Calculated properties

Crystal; Symmetry; Case; Functional; Remark; Surface energy [J/m2]; measured
Cu (copper); #166; (10-11) surface plane, 10.8 Å film; r2SCAN+D3(BJ); -; 2.2; Cu (fcc, Fm-3m): mean surface energy 1.7 J/m²
(110) TaRhAl2 surface; #123; 8.3 Å film; PET-MAD-S 1.6 (machine-learned potential); -; 2.1; -
(010) Sc7Rh2Se2 surface; #44; 21.0 Å film; HSE06 hybrid DFT; doubtful: it includes the strain energy of another functional's geometry; 1.8; -
(001) NiSeS surface; #198; 5.7 Å film; DFT-LDA; doubtful: it includes the strain energy of another functional's geometry; 0.7; -
(110) half-Heusler NaCdAs surface; -; 13.8 Å film; DFT-LDA; -; 0.5; -
(110) W5As4 surface; #87; 20.3 Å film; optPBE-vdW; doubtful: it includes the strain energy of another functional's geometry; 1.1; -
Cu2HgSiSeTe3; Cm; (010) surface, 4.3 Å film; r2SCAN meta-GGA; doubtful: the cells may differ in a second way, such as a distortion that only some of them made, so their differences needn't come from the stated change; 0.3; -
(11-20) MgScS2 surface; #166; 5.4 Å film; PET-OMat-S (machine-learned potential); -; 1.0; -